First-principles data

Within HISS + one-dimensional multiphonon theory with HSE06 coupling, the B_C–V_Si center in 4H-silicon carbide (on the hexagonal site of Si and the quasi-cubic site of C, magnetic moment 1 μB at charge +2 and 0 μB at charge +1, metastable configuration at charge +1) (remark: it has rearranged away from the named sites; a lower state was found; one charge is never the lowest (negative U); the same atoms are lower as another defect; other routes probably dominate; such values missed their lab check badly, and real capture can be far faster) is found to have a direct multiphonon electron capture cross-section at 300 K, charge state +2 of 1.2e-21 cm².

The N_Si–Oᵢ center in silicon (Si) (total spin moment of 0 μB in the +1 charge state and 1 μB in the 0 charge state) was studied in DD-r2SCAN + one-dimensional multiphonon theory with HSE06 coupling (remark: one vibration describes it poorly; such values missed their lab check badly, and real capture can be far faster), where its direct MPE hole capture cross section at 300 K (initial charge 0) equals 6.8e-15 cm².